[r2SCAN+rVV10] Cu2Bi2O2SSe (P4mm, tetragonal): formation energy = -0.80 eV atom⁻¹
[DFT-r2SCAN] HfZr2VN4 (Pmmm, orthorhombic): formation energy = -1.80 eV atom⁻¹
[optB86b-vdW] Ga2PSb (C2/m): formation energy = -0.03 eV atom⁻¹
[DFT-HSE06] MoCu2Ni (P4/mmm, tetragonal) (remark: doubtful: a missing or small moment may come from starting with too little spin, or none): formation energy = 0.54 eV atom⁻¹
[HSE06+D3(BJ)] Bi4SeS3Te2 (Pm, monoclinic): formation energy = -0.35 eV atom⁻¹
[r2SCAN+D3(BJ)] MgAg5 (P-62m, hexagonal): formation energy = -0.08 eV atom⁻¹
[SCAN] LiTaOsSi (F-43m, cubic): formation energy = -0.56 eV atom⁻¹
[DFT-PBEsol] NaCd2GaSeS3 (Cm, monoclinic): formation energy = -0.77 eV atom⁻¹
[DFT-HSE06] BeSiSb2 (I-42d, tetragonal): formation energy = 0.01 eV atom⁻¹
[DFT-r2SCAN] Ba2SrZr3O9 (P6_3/mmc, hexagonal): formation energy = -3.51 eV atom⁻¹
[DFT-PBEsol] Cd2Si2AsSb3 (C2, monoclinic): formation energy = 0.05 eV atom⁻¹
[PET-OMat-S (machine-learned potential)] MnCrAlB2 (C2/m): formation energy = -0.48 eV atom⁻¹